Calculated properties

- RhTeBr (space group P3m1, trigonal): vdW-DF atomic volume 28.3 Å³/atom
- Zr$_2$PdSi$_2$ (space group Immm, orthorhombic): SevenNet-0 (machine-learned potential) atomic volume 17.2 Å³/atom
- Pt7Ni (space group Fm-3m): optB86b-vdW (remark: doubtful: it includes the strain energy of another functional's geometry) E$_{form}$ -0.02 eV/atom
- MgCd$_2$Zn$_6$ (space group C2/m, monoclinic): SevenNet-0 (machine-learned potential) atomic volume 18.0 Å³/atom